Calculations on PdGa in P213 (r2SCAN structure) with r2SCAN + Boltzmann transport with a constant mean free path (remark: this method missed its lab check) yield an apparent carrier density from the size of the mean Hall coefficient at 295 K of 1.04 ×10²² cm⁻³ and a Hall mobility at 295 K per nm of mean free path of 3.74 cm²/(V s). Calculations on the Lu-Ru compound Lu₃Ru in Pnma (r2SCAN cell and atomic positions, with b > a > c) with LAK + Boltzmann transport with a constant mean free path (remark: the same calculation in r2SCAN missed its lab check) yield an apparent carrier density from the size of the mean Hall coefficient at 295 K of 0.748 ×10²² cm⁻³ and a Hall mobility at 295 K per nm of mean free path of 2.14 cm²/(V s). With r2SCAN + Boltzmann transport with a constant mean free path, we obtain for ScGe in Cmcm (r2SCAN structure, axes c < a < b) (remark: this method missed its lab check; so anisotropic that a polycrystal's value can lie far from the mean) an apparent carrier density from the size of the mean Hall coefficient at 295 K of 2.39 ×10²² cm⁻³ and a Hall mobility at 295 K per nm of mean free path of 1.65 cm²/(V s). With LAK + Boltzmann transport with a constant mean free path, we obtain for BiPd₂O₄ (bismuth palladium oxide) in P1̄ (relaxed using the r2SCAN functional, a the shortest axis and c the longest) (remark: the same calculation in r2SCAN missed its lab check; it has a gap, or nearly one, in some functional, so may be no metal; so anisotropic that a polycrystal's value can lie far from the mean) an apparent carrier density from the size of the mean Hall coefficient at 295 K of 0.178 ×10²² cm⁻³ and a Hall mobility at 295 K per nm of mean free path of 3.78 cm²/(V s).